DFT results

gas-phase dissociative ionization e⁻ + ZnH(OEt) → ZnH⁺ + OEt + 2 e⁻
functional: CCSD(T)//ωB97X-D3(BJ)
remark: not checked against measurements; a structure keeps a stray imaginary mode
thermodynamic threshold energy at 0 K: 11.74 eV

the reaction SiHOC(CH3)(CHC(CH3)(O))* → SiOC(CH3)(CHC(CH3)(O))* + H* on Ru(0001)
functional: r2SCAN+rVV10//rev-vdW-DF2
remark: not checked against measurements
ΔE<sub>rxn</sub> (species adsorbed separately): -0.18 eV

amorphous In-Ga-Zn oxide (In:Ga:Zn = 4:2:3), O atom (bonded to 1 In and 3 Zn at 1.94 to 2.20 Å), defect-free, quenched sample 1
functional: LAK on r2SCAN geometries
remark: such values missed their lab check; a learned potential made the glass
¹⁷O NMR quadrupolar coupling parameter C_Q: -2.25 MHz

Pd<sub>2</sub>Al<sub>3</sub> (P-3m1), off-center N on Pd's site
functional: DFT (r2SCAN)
remark: not checked against measurements
defect formation energy relative to the lowest-energy N site at the Pd-rich limit where a native defect becomes spontaneous: 0.15 eV
defect formation energy relative to the lowest-energy N site at the Al-rich limit where a native defect becomes spontaneous: 0.00 eV
relative formation energy of N (most stable site = 0) at chemical potentials midway between the two limits: 0.00 eV